Simulation summary

A C atom (bonded to 3 H and C) of intact adsorbed MeCHO on dried amorphous SiO2, with strained, exposed Si and 1.4 free OH per nm² (coverage 0.69 per nm²) was studied in HSE06 ΔSCF on r²SCAN+rVV10 geometries (remark: its lab check passed, but had no case like this; one small patch, and a learned potential made the glass; the surface is metastable, as it has a lower form; at best metastable, as a reacted form is lower; less sure, as electrons probably drifted into a level that the hole pulls down), where its C 1s core-level binding energy (CLBE, from the surface's pre-adsorption vacuum level, aligned to one measured peak) equals 292.10 eV.